Computed values

r2SCAN+rVV10 gives the Mo_Al substitutional defect near the interface of amorphous Al2O3 on 1L MoS2 (interface 1, depth 2.9 Å into a-Al2O3, 4 oxygen neighbors) (remark: one site in one model; one charge is only metastable; the glass itself may hold the carrier; the same calculation in HSE06 missed its lab check) a Fermi level at the +3/+2 charge-state crossover, relative to the monolayer MoS2 VBM of -0.09 eV.
HISS gives an interstitial O defect in the near-interface region of an amorphous HfO2/monolayer MoS2 stack (inside the amorphous HfO2 film, 3.7 Å off interface 2, +1 state bonded to 1 hafnium and 1 oxygen, -2 state bonded to 3 hafnium) (remark: one site in one model; one charge is only metastable; the glass itself may hold the carrier; the defect moves or rebonds away from this site; its depth differs with its charge; the same calculation in HSE06 missed its lab check) a Fermi level at the +1/0 charge-state crossover, relative to the monolayer MoS2 VBM of -0.19 eV.